DFT results

When monoclinic Cu2GeS3 (space group Cc) is calculated with r2SCAN, the crystal density is 4.48 g cm⁻³, the E_compound − E_competing phases is 9 meV per atom and the atomisation energy per atom is 3.83 eV per atom. When it is measured, the density is 4.36 g/cm³.
We ran r2SCAN on pyrochlore Y2Pt2O7 and found that its crystal density is 8.55 g cm⁻³, its E_compound − E_competing phases is -120 meV per atom and its atomisation energy per atom is 5.84 eV per atom.
We ran r2SCAN on Sc2BiO (space group P4/nmm) and found that its crystal density is 6.49 g cm⁻³, its E_compound − E_competing phases is 426 meV per atom, its atomisation energy per atom is 4.93 eV per atom and its total density of states (TDOS) at E_F is 0.43 per eV per atom.
When MnPt5P (space group P4/mmm) is calculated with r2SCAN, the crystal density is 16.63 g cm⁻³, the E_compound − E_competing phases is -25 meV per atom, the atomisation energy per atom is 5.55 eV per atom and the total density of states (TDOS) at E_F is 0.40 per eV per atom.
We ran r2SCAN on CuGa3P2Se2 (space group P-4m2) and found that its crystal density is 4.87 g cm⁻³, its E_compound − E_competing phases is 8 meV per atom and its atomisation energy per atom is 3.57 eV per atom.
We ran r2SCAN on HfSb (space group P213) and found that its crystal density is 11.29 g cm⁻³, its E_compound − E_competing phases is 12 meV per atom, its atomisation energy per atom is 5.07 eV per atom and its total density of states (TDOS) at E_F is 0.40 per eV per atom.
We ran r2SCAN on Mg6Au (space group Cmcm) and found that its crystal density is 3.88 g cm⁻³, its E_compound − E_competing phases is 17 meV per atom, its atomisation energy per atom is 2.18 eV per atom and its total density of states (TDOS) at E_F is 0.29 per eV per atom.
We ran r2SCAN on scheelite-type KTcO4 and found that its crystal density is 3.31 g cm⁻³, its E_compound − E_competing phases is -157 meV per atom and its atomisation energy per atom is 4.93 eV per atom.